{"formula": "Ge", "case": "(001) slab, 17.3 Å film with H-terminated surfaces", "xc": "DFT-PBE", "surface formation energy with respect to the bulk and H2 molecules [J m-2]": 0.632}
{"formula": "MoTaS2Se2", "sg": "P-6m2, #187", "xc": "DFT-PBEsol", "near-Fermi-level density of states (DOS, window half-width ≈ 0.4 eV) [states/eV per atom]": 0.441}